Computed values

m-HfO2(-111) with surface hydroxyls present as bridging OH (2.3 nm⁻²) and terminal OH (2.3 nm⁻²), reaction Ru(dmbd)(CO)3 → RuC9H10O3* (in which the surface's O-H bond parts; Ru(dmbd)(CO)3 = tricarbonyl(2,3-dimethylbutadiene)ruthenium), surface cell area 1.31 nm², p = 10 Pa
functional: transition-state theory on optB88-vdW//r²SCAN+rVV10
remark: r2SCAN+rVV10 missed its lab check on sticking probabilities
Arrhenius activation energy for reaction from the adsorbed state (250 °C): 0.76 eV
log10 of the surface reaction rate constant relative to the adsorbed state, k in s⁻¹, T = 250 °C: 4.5
decadic logarithm of the reverse reaction rate constant, k in s⁻¹, at 250 °C: 8.0
log10 of the one-way (forward) rate per site in s⁻¹ at 250 °C, with no reverse reaction: -0.9